First-principles data

Q: What does PBEsol+DMFT give for NbPdNO in P4/nmm, no. 129 (on the lattice of NbNiNO)?
A: The largest lasting moment of a d shell in the paramagnet is 0.012 μB and the largest instantaneous moment of a d shell is 0.677 μB.

Q: What does PBEsol+DMFT give for CaTiH5 in Imma, no. 74?
A: The largest lasting moment of a d shell in the paramagnet is 0.502 μB, the largest instantaneous moment of a d shell is 1.510 μB and the mass enhancement of the quasiparticles is 1.778.

Q: What does PBEsol+DMFT give for CaCuO2 in Cmmm (+1% uniaxial strain along [001])?
A: The largest lasting moment of a d shell in the paramagnet is 0.779 μB and the largest instantaneous moment of a d shell is 0.915 μB.

Task: estimate the PBEsol+DMFT result for TiV2SSe5 in P3m1, no. 156.
Answer: largest lasting moment of a d shell in the paramagnet 0.821 μB, largest instantaneous moment of a d shell 1.959 μB and mass enhancement of the quasiparticles 1.713

Task: estimate the PBEsol+DMFT result for TiV2Ta3Ge3 in Amm2, no. 38 (+2.25% shear strain between [001] and [100]).
Answer: largest lasting moment of a d shell in the paramagnet 0.637 μB, largest instantaneous moment of a d shell 1.948 μB and mass enhancement of the quasiparticles 1.391

Task: estimate the PBEsol+DMFT result for VAu6Ni in P4/mmm, no. 123.
Answer: largest lasting moment of a d shell in the paramagnet 3.300 μB and largest instantaneous moment of a d shell 3.463 μB

Q: What does PBEsol+DMFT give for SrMnIn3 in Pm-3m, no. 221?
A: The largest lasting moment of a d shell in the paramagnet is 3.052 μB and the largest instantaneous moment of a d shell is 3.335 μB.

Q: What does PBEsol+DMFT give for Ni6IrPt in P4/mmm?
A: The largest lasting moment of a d shell in the paramagnet is 0.285 μB, the largest instantaneous moment of a d shell is 1.063 μB and the mass enhancement of the quasiparticles is 1.688.